{"compound": "CoAlO3", "space_group": "#161", "system": "temperature: 300", "method": "r2SCAN+U", "lattice thermal conductivity in its best direction at 300 K by the Boltzmann equation in r2SCAN+U [W/(m K)]": 68.25, "mean lattice thermal conductivity with one isotope of each element at 300 K by the Boltzmann equation in r2SCAN+U [W/(m K)]": 60.71, "share of the heat-carrying phonons' scattering that is by four-phonon collisions at 300 K by the Boltzmann equation in r2SCAN+U [%]": 1.7, "free path beyond which half of the heat is carried at 300 K by the Boltzmann equation in r2SCAN+U [nm]": 109.0, "lattice thermal conductivity along a at 300 K by the Boltzmann equation in r2SCAN+U [W/(m K)]": 56.84, "lattice thermal conductivity along b at 300 K by the Boltzmann equation in r2SCAN+U [W/(m K)]": 56.84}
{"compound": "Ni6PtO8", "space_group": "Fm-3m", "system": "temperature: 300", "method": "r2SCAN+U", "remark": "without scattering by spins", "lattice thermal conductivity in its best direction at 300 K by the Boltzmann equation in r2SCAN+U [W/(m K)]": 17.36, "mean lattice thermal conductivity with one isotope of each element at 300 K by the Boltzmann equation in r2SCAN+U [W/(m K)]": 17.59, "lattice thermal conductivity along a at 300 K by the Boltzmann equation in r2SCAN+U [W/(m K)]": 17.36, "lattice thermal conductivity along b at 300 K by the Boltzmann equation in r2SCAN+U [W/(m K)]": 17.36, "lattice thermal conductivity along c at 300 K by the Boltzmann equation in r2SCAN+U [W/(m K)]": 17.36}
{"compound": "barium molybdate(VI)", "space_group": "#14", "system": "temperature: 300, grain: 10", "method": "r2SCAN+U", "lattice thermal conductivity in its best direction at 300 K by the Boltzmann equation in r2SCAN+U [W/(m K)]": 1.33, "mean lattice thermal conductivity with one isotope of each element at 300 K by the Boltzmann equation in r2SCAN+U [W/(m K)]": 1.01, "share of the heat-carrying phonons' scattering that is by four-phonon collisions at 300 K by the Boltzmann equation in r2SCAN+U [%]": 23.3, "free path beyond which half of the heat is carried at 300 K by the Boltzmann equation in r2SCAN+U [nm]": 9.4, "lattice thermal conductivity along a at 300 K by the Boltzmann equation in r2SCAN+U [W/(m K)]": 0.79, "lattice thermal conductivity along b at 300 K by the Boltzmann equation in r2SCAN+U [W/(m K)]": 1.33}
{"compound": "β-dibarium titanate", "system": "temperature: 300", "method": "r2SCAN+U", "lattice thermal conductivity in its best direction at 300 K by the Boltzmann equation in r2SCAN+U [W/(m K)]": 1.52, "mean lattice thermal conductivity with one isotope of each element at 300 K by the Boltzmann equation in r2SCAN+U [W/(m K)]": 1.25, "share of the heat-carrying phonons' scattering that is by four-phonon collisions at 300 K by the Boltzmann equation in r2SCAN+U [%]": 13.3, "free path beyond which half of the heat is carried at 300 K by the Boltzmann equation in r2SCAN+U [nm]": 13.5, "lattice thermal conductivity along a at 300 K by the Boltzmann equation in r2SCAN+U [W/(m K)]": 1.12, "lattice thermal conductivity along b at 300 K by the Boltzmann equation in r2SCAN+U [W/(m K)]": 1.52}
{"compound": "NiGeSi2O7", "space_group": "#1", "system": "temperature: 300", "method": "r2SCAN+U", "remark": "without scattering by spins", "lattice thermal conductivity in its best direction at 300 K by the Boltzmann equation in r2SCAN+U [W/(m K)]": 11.30, "mean lattice thermal conductivity with one isotope of each element at 300 K by the Boltzmann equation in r2SCAN+U [W/(m K)]": 10.60, "lattice thermal conductivity along a at 300 K by the Boltzmann equation in r2SCAN+U [W/(m K)]": 10.27, "lattice thermal conductivity along b at 300 K by the Boltzmann equation in r2SCAN+U [W/(m K)]": 10.49, "lattice thermal conductivity along c at 300 K by the Boltzmann equation in r2SCAN+U [W/(m K)]": 10.80}